Computed values

Crystal, System, Theory, Remark, Result
wurtzite aluminium nitride, "Se_{N}, charge 0, spin 1/2, about Cs symmetry, nucleus: Al with 4 N at 1.86 to 1.90 Å, 4.96 Å from the atom with the most spin, mean of 2 alike", PBEsol on HSE06 geometries, "the sign means little, as η is near 1", ²⁷Al nuclear quadrupole coupling constant (NQCC) 2.08 MHz
α-aluminium oxide, "Niᵢ, charge +2, spin 1, about S6 symmetry, nucleus: Al with 6 O at 1.82 to 1.98 Å and 1 Ni at 2.24 Å, 2.24 Å from the atom with the most spin, mean of 2 alike", HSE06, -, ²⁷Al nuclear quadrupole coupling constant (NQCC) -2.05 MHz; asymmetry of the EFG tensor 0.00; net spin within the atom's Voronoi cell -0.006 electrons; s-orbital spin population in the atom's PAW sphere -0.001 electrons; p-projected spin magnetization within the atom's PAW sphere -0.002 electrons; d-projected spin magnetization within the atom's PAW sphere -0.001 electrons